DFT results

Formula; System; Theory; Remark; Gibbs energy of activation Δ‡G for TS1 measured from the isolated reactants (formation of the Ge-F bond, 25 °C) [kJ/mol]
Ge-N scission by HF2⁻ at an oxidized Ge nitride surface (aqueous, cluster model Ge(OH)3-NHGe(OH)3); 3 additional explicit water molecules, 1 M etchant, associative mechanism; PBE0-D3(BJ)/SMD//B3LYP-D4; "this method missed its lab check; in ωB97M-V/SMD it lies below a neighboring minimum, so is no barrier from that side"; 21.5
cleavage of the Ge–Ge bond in Ge(OH)3-GeH3 (Ge cluster model) by F⁻ in aqueous solution; 3 additional explicit water molecules, 1 M etchant, associative mechanism; ωB97M-V/SMD//B3LYP-D4; "this method missed its lab check; in ωB97M-V/SMD it lies below a neighboring minimum, so is no barrier from that side"; 32.7